DFT results

crystal	theory	remark	result
lattice diffusion of Ni in fcc Ag	RPBE	the same calculation in r2SCAN missed its lab check	activation energy including any defect formation 1.46 eV
In diffusion in bulk fcc Cu	DFT-PBEsol	the same calculation in r2SCAN missed its lab check	activation energy including any defect formation 1.79 eV
Ta diffusion in bulk hcp Ru	RPBE	the same calculation in r2SCAN missed its lab check	activation energy including any defect formation 4.74 eV
Ir self-diffusion along the Σ5 (001) twist grain boundary in fcc Ir	DFT-PBEsol	the same calculation in r2SCAN missed its lab check	activation energy including any defect formation (along [310]) 2.40 eV; activation energy including any defect formation (along [-130]) 2.40 eV